{"formula": "hafnon (hafnium orthosilicate)", "case": "Sb atom occupying a Hf lattice site, charge -2, spin 1/2, about D2d symmetry, nucleus: Sb with 4 O at 2.25 Å, part of the defect and with the most spin", "xc": "DD-PBE0 on HSE06 geometries", "remark": "this charge is never the stable one; the isotropic part lacks core polarization", "isotropic part of the ¹²¹Sb hyperfine tensor [MHz]": -754, "anisotropic ¹²¹Sb hyperfine constant b (A∥ = a + 2b) [MHz]": 629}
{"formula": "rutile stannic oxide", "case": "Zn atom occupying a Sn lattice site next to a Sb atom occupying a Sn lattice site, charge +1, spin 1, about C1 symmetry, nucleus: Sb with 6 O at 1.94 to 2.03 Å, part of the defect, 4.97 Å from the atom with the most spin", "xc": "DD-PBE0 on HSE06 geometries", "remark": "the isotropic part lacks core polarization", "isotropic part of the ¹²¹Sb hyperfine tensor [MHz]": -3.19, "anisotropic ¹²¹Sb hyperfine constant b (A∥ = a + 2b) [MHz]": 0.19}